First-principles data

With DFT (r2SCAN), we obtain for W at the Σ5 (001) twist boundary in body-centred cubic Mo (replacing the least crowded molybdenum atom, one solute atom for every 0.99 nm²) (remark: this method missed its lab check) an impurity segregation energy with respect to the substitutional position in bulk Mo (negative = attractive) of 0.12 eV.